PET-MAD-S 1.6 (machine-learned potential) predicts that ordered Ba₀.₅Sr₀.₅F₂ in R-3m has a shear modulus (Hill average) of 30.84 GPa, a Young's modulus (Hill average) of 80.07 GPa, an elastic constant C11 of 104.9 GPa, an elastic constant C12 of 46.93 GPa, an elastic constant C13 of 45.14 GPa and an elastic constant C33 of 111.0 GPa. DFT (PBE) predicts that Ta₂WN₃ in P-62m has a density of states within about 0.2 eV of the Fermi level of 0.488 states/eV per atom. DFT-LDA predicts that a two-dimensional structure of GeGaSbTe₄ in R3m (1 layer) (remark: doubtful) has a work function of 5.06 eV. PBE+D3(BJ) predicts that the (100) surface of cristobalite-type BAsO4 in I-4 (6.9 Å film) (remark: doubtful: it includes the strain energy of another functional's geometry) has a surface energy of 1.67 J/m2. DFT (PBEsol) gives the (11-20) surface of CdZnNCl in R3m (5.2 Å film) a surface energy of 0.49 J/m2. DFT-LDA predicts that the (100) surface of TaNO in C2/m (18.7 Å film) has an electron affinity of 4.90 eV. HSEsol predicts that the ordered AlP₀.₆As₀.₄ (11-20) surface in R3m (3.9 Å film) has a calculated smallest direct gap of 2.898 eV. HSE06@PBE gives the (100) surface of IrSbTe in Pca21 (6.4 Å film) an electron affinity of 4.36 eV.